We ran G0W0@ωB97X-D3(BJ)//ωB97X-D3(BJ) on gaseous NFCl2 (name: dichlorofluoroamine) and found that its binding energy of occupied level 7 (counted from the highest, with levels of like energy grouped) is 17.7 eV, its binding energy of occupied level 8 (counted from the highest, with levels of like energy grouped) is 18.3 eV and its binding energy of occupied level 9 (counted from the highest, with levels of like energy grouped) is 18.8 eV.
When the ligand transfer F* + Zn(C2H5)2 → C2H5* + ZnF(C2H5), which hands C2H5 to a top Li atom (originally bonded to 5 F) on LiF(100) surface (cell area 1.18 nm²) is calculated with r²SCAN+rVV10 (remark: not checked against measurements), the adsorption energy before reaction (negative if bound) is -0.51 eV and the reaction energy (from the separated reactants to the separated products) is 2.53 eV.
We ran RPBE + transition-state theory with a kT/h prefactor on a Si dangling bond (backed by two Si and one Ge, a centre of the Pb family) near the interface of SiO2 on Si0.5Ge0.5(001) strained to Si (0.9 Å into the Si0.5Ge0.5 from interface 1, total charge 0, reaction: Si-H + H2O → Si-OH + H2) (remark: one path at one site in one model; not checked against measurements) and found that its log10 of the zero-point-corrected reverse rate per second (at 125 °C) is -8.9 and its log10 of the zero-point-corrected reverse rate per second (at 400 °C) is 0.2.
We ran HSE on a tin-for-indium substitution complexed with an oxygen self-interstitial in bixbyite indium sesquioxide (charge 0, spin 1/2, on the In site with 6 O at a mean 2.19 Å, about C1 symmetry, nucleus: In with 6 O at 2.12 to 2.28 Å, 2.53 Å from the atom with the most spin) (remark: this charge is never the stable one; the isotropic part lacks core polarization) and found that its isotropic ¹¹⁵In hyperfine coupling a is -105 MHz and its axial ¹¹⁵In hyperfine coupling b (A∥ = a + 2b) is 3.36 MHz.
When 2H-WSe2 (P63/mmc) with V on 4.17% of the W sites (6.7×10²⁰ cm⁻³) (bulk layered crystal, periodic array of neutral dopants, at the undoped r2SCAN+rVV10 lattice) is calculated with r²SCAN on r²SCAN+rVV10 geometries (remark: not checked against measurements), the change from spin-orbit coupling in the Fermi level's depth in the band (undoped host with as many holes in rigid bands) is -0.056 eV.
We ran LAK on r²SCAN geometries on an O atom (bonded to 1 Ga and 2 Zn; 3.23 Å from the defect) at an O vacancy (charge 0; the missing O was bonded to 1 Ga and 2 Zn; nearest metals Ga at 1.5 Å, Zn at 1.6 Å, Zn at 1.8 Å, Zn at 2.9 Å and Zn at 3.8 Å) in amorphous GaZnO_x (Ga/Zn = 1/1) (remark: such values missed their lab check; a learned potential made the glass) and found that its quadrupole coupling C_Q of ¹⁷O is 3.59 MHz.
We ran RPBE//rev-vdW-DF2 on Al(CH₃)₂Cl_ad → Al(CH₃)Cl_ad + CH₃_ad on F-precovered Al₃Ti(110) (Al-term., 15.0 F_ad/nm²) (A = 1.4 nm²) (remark: the layer has a lower arrangement that the search missed; the barrier may be too high, as the path starts above the reactants' lowest state; the surface itself rearranges; the layer rearranges into a higher form than its reference, and a lower one may exist; may include a further rebuilding of the surface) and found that its energy of the transition state relative to the gas-phase reactant is 1.21 eV.
We ran harmonic transition-state theory on RPBE//rev-vdW-DF2 on the reaction HCOOH* → COOH* + H* on Mo(321) precovered with 1.2 C6H6 per nm² (1.67 nm² cell) (remark: any barrier to entering the layer is left out) and found that its log10 of the reaction probability per collision from the gas (300 °C, if the layer doesn't block it) is 0.0.